Simulation summary

formula, symmetry, system, functional, remark, result
reaction of liquid water with Si(GeH3)(SiH3)2-H (a cluster model of SiGe) that breaks the Si-H bond, -, "associative pathway in pure water, 3 extra explicit H2O", r2SCAN-D4/SMD//B3LYP-D4, "this method missed its lab check; in ωB97M-V/SMD it lies below a neighboring minimum, so is no barrier from that side", "relative Gibbs free energy of TS1 (Si-O bond forming and 2 H transfers, 25 °C, separated reactants set to zero) 97.4 kJ/mol"
solid Ti(C13H21)Cl3 (C13H21 has SMILES CCCC[c-]1c(C)c(C)c(C)c1C), -, "molecular lattice, primitive orthorhombic, sp. gr. Pbca, Z = 8", rev-vdW-DF2, -, Ti-Cl bond length (avg.) 2.250 Å; Ti-C bond length (avg.) 2.359 Å; smallest intermolecular Cl–H separation 2.69 Å; smallest intermolecular Cl–C separation 3.41 Å; nearest H–H distance between neighbouring molecules 2.28 Å; smallest intermolecular Ti–C separation 4.38 Å
YPt2Si2, "P4/nmm, No. 129", r2SCAN-optimized geometry, r2SCAN + spin-orbit coupling + Boltzmann transport with a constant mean free path, the same calculation in r2SCAN missed its lab check, "ordinary RH (B ∥ a, B → 0, 295 K) -0.579 ×10⁻¹⁰ m³/C; low-field ordinary RH (295 K, H ∥ c) 0.520 ×10⁻¹⁰ m³/C; low-field ordinary Hall constant at 295 K, averaged over field directions (positive if hole-like) -0.212 ×10⁻¹⁰ m³/C"
"hydroxylated m-HfO2(-111) surface (OH coverage: 2.3 nm⁻² terminal, 2.3 nm⁻² bridging)", -, "band of the rock of CH3 bonded to N (the highest in wavenumber of 3 such; one mode per cell) at the reacting site after the step O-H* + SiMe2(NMe2)2 → O-SiMe2(NMe2)* + HNMe2, cell covering 1.3 square nanometres", r2SCAN+rVV10, not checked against measurements; the product may have lower forms, "integrated IR absorption intensity per cell, polarised along the surface normal 2.0 km/mol"
bare W(110), -, "inhibitor layer of methanethiol (bound by MeSH → CH3S* + ½ H2), 1.48 nm² cell, 0.7 molecules per nm²", r2SCAN+rVV10, its electronic state is in doubt, "mean S-W bond length to the surface 2.43 Å; average Bader partial charge of the largest surface-bound fragment of a molecule -0.59 e; change in cell dipole moment relative to the uninhibited surface, positive with the positive end outward 0.47 e Å"
reaction (EtCp)* → cyclo[C(CHCH3)CHCHCHCH]* + H* on Al/Ir-terminated IrAl(110), -, -, harmonic transition-state theory on r2SCAN+rVV10//rev-vdW-DF2, the same calculation in rev-vdW-DF2 missed its lab check on barriers, "log10(kf/s⁻¹) at 200 °C 12.3; log10(kf/s⁻¹) at 300 °C 12.4; log10(kf/s⁻¹) at 400 °C 12.4; log10 of the reverse rate constant in s⁻¹ at 300 °C, per site at unit coverages 6.1"
In2O3 (Ia-3) with Si on 3.12% of the In sites (9.5×10²⁰ cm⁻³), -, "periodic array of neutral dopants, site beside 6 O, at the undoped r2SCAN lattice, site symmetry -3, no spin-orbit coupling", HSE06 on r2SCAN geometries, "not checked against measurements; another form is close in energy, and other methods may prefer it", penetration of the Fermi level into the conduction band of the impurity-free host with as many electrons in a uniform positive background 1.230 eV
nitrided SiO2 on (110) silicon, -, Si atom (bonded to 4 O at 1.60 to 1.63 Å; 2.4 Å into the amorphous SiO2 from the interface) in a stack, HSE06 ΔSCF, atoms' shifts narrowly missed their lab check; one small model of the interface; the frozen core made Si's shifts 12% too large in test molecules; includes this model's interface dipole, Si 2p XPS peak shift towards higher binding energy from the average position inside the elemental silicon 3.46 eV
vitreous Ta2O5, -, "reaction Ta-O + NH3 → Ta-NH2 + H-O of one molecule with one Ta-O bond, one bond chosen for product stability, 1.92 Å long, coordination 5 O at the attacked Ta and 2 Ta at the leaving O, angle at that O 153°", rev-vdW-DF2 on r2SCAN+rVV10 geometries, not checked against measurements; a learned potential made the glass; the search is unsure in glasses with a metal, relative energy ΔE of the reactant complex (free gas + empty glass = 0) -0.58 eV
the reaction H2* → 2 H* on Cu(111), -, -, harmonic transition-state theory on rev-vdW-DF2, this method missed its lab check on barriers, "log10(kf/s⁻¹) at 200 °C 4.8; log10(kf/s⁻¹) at 300 °C 5.6; log10(kf/s⁻¹) at 400 °C 6.2; log10 of the reverse rate constant in s⁻¹ at 300 °C, per site at unit coverages 6.2; base-10 logarithm of the reactive sticking coefficient at 300 °C -5.5"
the reaction Ru(dmbd)(CO)3* → Ru(dmbd)(CO)2* + CO* on Ru(0001) precovered with 7.5 NH per nm², -, "1.59 nm² cell, dmbd: 2,3-dimethylbutadiene", harmonic transition-state theory on RPBE//rev-vdW-DF2, "may be too fast, as any rise to the separated fragments isn't counted; the reactant is unbound in this method, so this means little", log10(kf/s⁻¹) at 200 °C 13.0; log10(kf/s⁻¹) at 300 °C 13.1; log10(kf/s⁻¹) at 400 °C 13.1
"amorphous mixed oxide of indium, gallium and zinc in the atomic proportions 5:1:6", -, "O atom (bonded to 1 In, 1 Ga and 1 Zn; to 2 In, 1 Ga and 1 Zn without the defect; 2.60 Å from the defect) at an O vacancy holding two H (charge +2; as one H on metal and a hydroxyl; the missing O was bonded to 2 In and 1 Ga; nearest metals Ga at 1.7 Å, In at 2.1 Å, Zn at 3.2 Å, In at 3.3 Å and Zn at 3.4 Å)", DFT (r2SCAN), "not checked against measurements; a learned potential made the glass; without the cell's charged background, about 0.2 eV higher per unit of positive charge; with the core hole its sign may differ", "initial-state contribution to the O 1s binding energy shift from the average over O atoms in the defect-free film 0.77 eV; O 1s binding energy shift without final-state effects, relative to the same atom in the absence of the defect -0.24 eV"
CaSi2, R-3m, -, DFT (r2SCAN), not checked against measurements, "Schottky defect formation energy per formula unit, non-interacting defects 2.96 eV; antisite defect pair formation energy in the dilute limit, without binding energy 5.96 eV; EFP(Ca) for a non-interacting vacancy and interstitial 4.95 eV; EFP(Si) for a non-interacting vacancy and interstitial 3.40 eV"
gas-phase reaction Hf(CH3)2Cp2 + Si(OH)(OSiH3)3 → Hf(OSi(OSiH3)3)(CH3)Cp2 + CH4, -, second reactant: a molecular model of a lone silanol; surface modeled: silica, ωB97X-D3(BJ), -, length of the newly formed Hf–O bond in the first product 1.99 Å; Mayer bond order of the first product's new hafnium–oxygen bond 0.85; net atomic charge of Hf in the first product by Hirshfeld partitioning 0.59 e; r_H–C (new bond in product 2) 1.10 Å; Mayer bond order of the new H-C bond in the second product 1.00
amorphous SiO2 with 4.1×10¹⁴ OH/cm², -, "(1-ethyl-1,4-cyclohexadiene)(ethylbenzene)ruthenium adsorbed on a full inhibitor layer of butylphosphonic acid (bound by BuPO3H2 + OH* → PC4H10O3* + H2O; 3.4 per nm²), less one molecule per cell,, cell footprint 1.45 nm²", r2SCAN+rVV10, one patch of a glass that a learned potential made; the slab has a lower form, "minimum distance between hydrogen atoms of the molecule and hydrogen atoms of the inhibitors 2.11 Å; vertical position of the precursor's Ru atom relative to the topmost non-hydrogen atom of the unperturbed layer, positive above -1.6 Å; total Bader charge of the adsorbed molecule 0.01 e"
a single Ru adatom on Co(0001) with Cr in a quarter of its top layer, -, -, RPBE, functionals disagree on its spin; the added element's arrangement is assumed, "d_min(adatom–Cr) at the lowest-energy adsorption site 2.13 Å; height h at the preferred adsorption site, above the top atom of the clean surface 1.59 Å; Bader charge at the lowest-energy site -0.26 e; absolute Hirshfeld spin moment of the adatom at its most stable site 0.93 μ_B"
Co on 1L 1T-HfS2 (one adsorbed atom), -, -, transition-state theory on r2SCAN+rVV10, this method missed its lab check on barriers; may depend on the cell and k-mesh; assumes that the spin changes freely along the path, hop frequency per pathway in the easiest direction at 25 °C 0.023 s⁻¹; hop frequency per pathway in the easiest direction at 100 °C 18 s⁻¹; hop frequency per pathway in the easiest direction at 250 °C 35000 s⁻¹; hop frequency per pathway in the easiest direction at 400 °C 2.3e+06 s⁻¹
"V_O with NH added, near the amorphous Al2O3/amorphous InGaZnO4 interface", -, "depth in a-InGaZnO4 = 1.5 Å, relative to interface 1", HISS, one site in one model; shallow levels aren't counted; the passivant doesn't stay bonded at the defect; includes a wider rearrangement of the stack, energetically favored charge state with the Fermi level at the top of the valence band of amorphous InGaZnO4 4 e; stable charge q with the Fermi energy at the amorphous InGaZnO4 conduction-band edge 0.00 e
"bare Si(100), with buckled dimers (p(2×2))", -, "C atom (bonded to 2 O and C, and to Si of the surface) of intact adsorbed CF3COOH, coverage 0.85 per nm²", PBEsol ΔSCF on r2SCAN+rVV10 geometries, "at best metastable, as a reacted form is lower", "EB(C 1s) (adsorbate-free surface E_vac = 0, calibrated to one experimental line) 292.25 eV"
gas-phase reaction WO2HBr → WO2 + HBr, -, -, CCSD(T)//PBE0-D3(BJ), not checked against measurements, ΔH(298 K) of reaction 358.0 kJ/mol
"amorphous mixed oxide of indium, gallium and zinc in the atomic proportions 10:1:1", -, "In atom (neighbours O at 2.05, 2.15, 2.16 and 2.18 Å; H at 1.84 Å; nearest metal In at 3.21 Å; 1.84 Å from the defect) at interstitial H (charge -1; as H on metal; nearest metals In at 1.8 Å, In at 1.9 Å, Ga at 3.1 Å, Ga at 3.3 Å and In at 3.3 Å)", DFT (r2SCAN), "not checked against measurements; a learned potential made the glass; usually not the lowest form at this charge; includes a lasting rearrangement of the glass; without the cell's charged background, about 0.2 eV higher per unit of positive charge; with the core hole its sign may differ", "initial-state contribution to the In 1s binding energy shift from the average over In atoms in the defect-free film -0.03 eV; In 1s binding energy shift without final-state effects, relative to the same atom in the absence of the defect 0.01 eV"
isolated neutral Na–Mn atom pair, -, lowest electronic state identified, scalar-relativistic r2SCAN, -, E(next) − E(lowest) for the electron configurations found at R = 1.8 Å 0.54 eV; E(next) − E(lowest) for the electron configurations found at R = 2 Å 0.40 eV; E(next) − E(lowest) for the electron configurations found at R = 2.2 Å 0.23 eV; E(next) − E(lowest) for the electron configurations found at R = 2.4 Å 0.04 eV; E(next) − E(lowest) for the electron configurations found at R = 2.6 Å 0.16 eV; E(next) − E(lowest) for the electron configurations found at R = 2.8 Å 0.35 eV
amorphous-phase InGaZnO4, -, "O atom (bonded to 3 In, 1 Ga and 1 Zn; 2.75 Å from the defect) at interstitial H (charge -1; as a hydroxyl; nearest metals Zn at 2.5 Å, Zn at 2.6 Å, In at 2.6 Å, In at 2.8 Å and Ga at 2.9 Å)", HSE06 on r2SCAN geometries, "such values missed their lab check; a learned potential made the glass; metals trap two of the electrons, and in HSE06 such forms are almost never as stable as charge +1; includes a lasting rearrangement of the glass; the sign means little, as η is near 1", electric quadrupole coupling constant C_Q of the O-17 nucleus -1.91 MHz
gas-phase reaction [GaMe2(OAc)]2 → 2 GaMe2(OAc), -, -, r2SCAN-D4//PBE0-D3(BJ), not checked against measurements, dissociation enthalpy at 298 K 78.0 kJ/mol